* hexagonal CeNiZn [P-62m, no. 189], V_Ni (q = 0) (9-fold site), calculated in a cell of 27 atoms: DFT-PBEsol average DOS within approximately ±0.4 eV of the Fermi level 2.452 states/eV per atom
* La2GaAl7 [P4mm], Ce substituting for La (next to 12 Al and 4 Ga), 1 in 8: DFT-PBEsol (remark: doubtful) average DOS within approximately ±0.4 eV of the Fermi level 0.634 states/eV per atom, total spin moment m_s of the cell 0.767 μ_B, maximum local spin moment 0.668 μ_B
* rhombohedral Ru5Co2 [R-3m, no. 166], Ni_Ru (site 3 of 3), with 20% nickel: rMS-RPBEl average DOS within approximately ±0.4 eV of the Fermi level 1.139 states/eV per atom, DOS spin polarization near E_F -9.87 %, total spin moment m_s of the cell 3.364 μ_B, maximum local spin moment 1.809 μ_B
* tetragonal MgAu6 [P4/mmm, no. 123], Li_Au (8-fold site), 1/24 substitution: r²SCAN+SOC average DOS within approximately ±0.4 eV of the Fermi level 0.272 states/eV per atom
* 1T-PdTe2, Ca_Pd, 1/9 substitution: DFT-r2SCAN average DOS within approximately ±0.4 eV of the Fermi level 0.492 states/eV per atom
* trigonal HfSnS3Te [P3m1, no. 156], Cl_S (site 1 of 3), 1/12 substitution: optB88-vdW average DOS within approximately ±0.4 eV of the Fermi level 0.425 states/eV per atom
* monoclinic YC [C2/m, no. 12], H_i (q = 0), calculated in a cell of 24 atoms: HSEsol average DOS within approximately ±0.4 eV of the Fermi level 0.383 states/eV per atom
* rhombohedral V2Mn3Ru3 [R3m, no. 160]: AM05 (remark: doubtful) average DOS within approximately ±0.4 eV of the Fermi level 0.906 states/eV per atom, DOS spin polarization near E_F 43.56 %, maximum local spin moment 3.211 μ_B
* monoclinic Ta4CoNiAl6 [P2/m, no. 10]: DFT-r2SCAN average DOS within approximately ±0.4 eV of the Fermi level 0.650 states/eV per atom, excess enthalpy over a mechanical mixture of R-3m Ta2NiAl3 and R-3m Ta2CoAl3 1.470 meV atom⁻¹
* Ruddlesden–Popper Sr3V2O7, As_O (site 2 of 3), 1/28 substitution: DFT-HSE06 (remark: doubtful: the cell isn't fully relaxed) average DOS within approximately ±0.4 eV of the Fermi level 0.000 states/eV per atom, total spin moment m_s of the cell 7 μ_B, maximum local spin moment 0.836 μ_B
* monoclinic Sr3Pd8Au [C2/m, no. 12], V_Pd (q = 0) (6-fold site), calculated in a cell of 36 atoms: DFT-r2SCAN average DOS within approximately ±0.4 eV of the Fermi level 0.550 states/eV per atom
* Ba4SnP [P4/mmm], neutral P vacancy, 24-atom cell: DFT-HSE06 average DOS within approximately ±0.4 eV of the Fermi level 0.519 states/eV per atom
* hexagonal ZrO [P-62m], In substituting for Zr (6-fold site), 1 in 18: DFT-PBEsol average DOS within approximately ±0.4 eV of the Fermi level 0.160 states/eV per atom
* hexagonal Sc5Si3 [P6_3/mcm, no. 193], Fe_Si, 1/12 substitution: HISS average DOS within approximately ±0.4 eV of the Fermi level 0.404 states/eV per atom
* SrNiSn3 [I4mm], Zr substituting for Sr, 1 in 5: rev-vdW-DF2 average DOS within approximately ±0.4 eV of the Fermi level 0.432 states/eV per atom
* trigonal Cu2Al3 [P-3m1, no. 164]: TASK average DOS within approximately ±0.4 eV of the Fermi level 0.197 states/eV per atom